DFT results

gaseous Ru(chd)(CO)2, name: dicarbonyl(1,3-cyclohexadiene)ruthenium by ωB97M-V//ωB97X-D3(BJ) => change in the cation's energy on relaxing from the neutral's geometry -1.14 eV, change in the anion's energy on relaxing from the neutral's geometry -0.21 eV
gaseous Sn(NEtMe)4, name: tetrakis(ethylmethylamido)tin by ωB97M-V//ωB97X-D3(BJ) => change in the cation's energy on relaxing from the neutral's geometry -0.62 eV
gaseous GeMe(OMe)3, name: trimethoxy(methyl)germane by ωB97M-V//ωB97X-D3(BJ) => change in the cation's energy on relaxing from the neutral's geometry -0.69 eV
gaseous BMe(OMe)2, name: dimethoxy(methyl)borane by ωB97M-V//ωB97X-D3(BJ) => change in the cation's energy on relaxing from the neutral's geometry -0.42 eV
gaseous TiF2(NH2), name: amidodifluorotitanium by ωB97M-V//ωB97X-D3(BJ) => change in the cation's energy on relaxing from the neutral's geometry -0.32 eV
gaseous NMe, name: methylnitrogen by ωB97M-V//ωB97X-D3(BJ) => change in the cation's energy on relaxing from the neutral's geometry (the cation is rearranged) -3.34 eV
gaseous TaCl2, name: tantalum dichloride by ωB97M-V//ωB97X-D3(BJ) (remark: a ground state's spin is unsure) => change in the cation's energy on relaxing from the neutral's geometry -0.45 eV, change in the anion's energy on relaxing from the neutral's geometry -0.02 eV
gaseous GaMe(NMe2), name: (dimethylamido)(methyl)gallium by ωB97M-V//ωB97X-D3(BJ) => change in the cation's energy on relaxing from the neutral's geometry -1.26 eV, change in the anion's energy on relaxing from the neutral's geometry -0.41 eV
gaseous ZnMe(dmae), name: (2-dimethylaminoethoxo)(methyl)zinc by ωB97M-V//ωB97X-D3(BJ) => change in the cation's energy on relaxing from the neutral's geometry (the cation is rearranged) -1.00 eV
gaseous InF3(py), name: trifluoro(pyridine)indium by ωB97M-V//ωB97X-D3(BJ) => change in the cation's energy on relaxing from the neutral's geometry (the cation is in loosely held pieces) -0.51 eV, change in the anion's energy on relaxing from the neutral's geometry -0.45 eV
gaseous CrF, name: chromium monofluoride by ωB97M-V//ωB97X-D3(BJ) => change in the cation's energy on relaxing from the neutral's geometry -0.10 eV, change in the anion's energy on relaxing from the neutral's geometry -0.01 eV
gaseous Sr(C5Me5), name: (pentamethylcyclopentadienyl)strontium by ωB97M-V//ωB97X-D3(BJ) => change in the cation's energy on relaxing from the neutral's geometry -0.07 eV, change in the anion's energy on relaxing from the neutral's geometry -0.08 eV